First-principles data

Crystal  Symmetry  Theory  ⟨d⟩ from the Sn site to its 4 NNs [angstrom]
InN3SnZn  No. 9  HSE06  2.062